DFT results

Task: estimate the GGA-PBEsol result for GaZnSr [No. 194] (remark: doubtful: it relaxed to a cell whose proportions differ from the given one's by over 8%).
Answer: heat of formation -0.35 eV per atom